DFT results

[r2SCAN] Nb3As2Te [P-6m2, #187]: shear elastic modulus = 94 GPa, elastic modulus = 235 GPa
[r2SCAN+rVV10] Hg3Mo8Se16 [R-3m], (0001) surface: specific surface energy = 0.19 J/m2
[r2SCAN] (10-11) Cu7S3Cl4 surface [R3, #146]: specific surface energy = 0.29 J/m2
[r2SCAN+DMFT at 600 K with no U on the anions] NbSi2N4 [R3m, #160], double counting: following, bands: r2scan, kelvin: 600, wavelength: 633: paramagnetic gap from the DMFT optics calculation = 0.0 eV, DMFT-calculated reflectivity R at λ = 633 nm = 19 %, absorption coefficient at a wavelength of 633 nm from dynamical mean-field theory = 9.0 per μm, DMFT optical spectral weight below 0.5 eV relative to band theory = 83 %, fraction of incident solar energy absorbed by the flat metal surface in DMFT = 79 %, T_vis of a 10 nm film from DMFT = 78 %